Calculated properties

With ωB97M-V/SMD//B3LYP-D4 with no outer waters, we obtain for the aqueous [Sr(C2H3O2)(H2O)8]⁺ ion (capped square antiprismatic, singlet, ligand bound by 1 carboxyl O; ligand, in any protonation state: acetate) a Wiberg bond index between Sr and the carboxyl O of the ligand of 0.06, a lowest Sr–OH2 Wiberg bond index of 0.04 and a max. WBI(Sr–OH2) of 0.05.